With r²SCAN, we obtain for a Zn atom (bonded to 4 O; 3.93 Å from the defect) at an O vacancy (charge +2; the missing O was bonded to 2 In and 2 Zn; nearest metals Zn at 2.1 Å, In at 2.3 Å, In at 2.3 Å, Zn at 2.4 Å and Zn at 3.5 Å) in amorphous In-Ga-Zn oxide (In:Ga:Zn = 2:1:3) (remark: such values missed their lab check; a learned potential made the glass; the sign means little, as η is near 1) a ⁶⁷Zn quadrupole coupling constant (C_Q) of -16.5 MHz and an asymmetry parameter of the nuclear quadrupole interaction of 0.99.
Calculations on a Zn atom (bonded to 5 O; to 4 O without the defect; 2.72 Å from the defect) at interstitial H (charge -1; as a hydroxyl; nearest metals Zn at 2.4 Å, Ga at 2.5 Å, Ga at 2.6 Å, Zn at 2.7 Å and Ga at 3.0 Å) in amorphous Ga-Zn oxide (Ga:Zn = 1:1) with HSE06 on r2SCAN geometries (remark: such values missed their lab check; a learned potential made the glass; metals trap two of the electrons; includes a lasting rearrangement of the glass; the sign means little, as η is near 1) yield a ⁶⁷Zn quadrupole coupling constant (C_Q) of -7.7 MHz.
Calculations on a Zn atom (bonded to 4 O; 1.55 Å from the defect) at an O vacancy (charge +2; the missing O was bonded to 4 Zn; nearest metals Zn at 1.6 Å, Zn at 1.9 Å, Zn at 2.2 Å, Zn at 2.5 Å and Zn at 3.1 Å) in a-Ga-Zn-O (cation ratio Ga:Zn = 1:5) with LAK on r2SCAN geometries (remark: such values missed their lab check; a learned potential made the glass; includes a lasting rearrangement of the glass) yield a ⁶⁷Zn quadrupole coupling constant (C_Q) of 37.6 MHz.
With HSE06 on r2SCAN geometries, we obtain for a Zn atom (bonded to 4 O; 3.99 Å from the defect) at interstitial H (charge -1; as H on metal; nearest metals Zn at 1.6 Å, Zn at 1.7 Å, In at 3.1 Å, In at 3.4 Å and Zn at 3.4 Å) in non-crystalline In–Ga–Zn oxide with [In]:[Ga]:[Zn] = 5:1:6 (remark: such values missed their lab check; a learned potential made the glass; usually not the lowest form at this charge; includes a lasting rearrangement of the glass; the sign means little, as η is near 1) a ⁶⁷Zn quadrupole coupling constant (C_Q) of -15.6 MHz.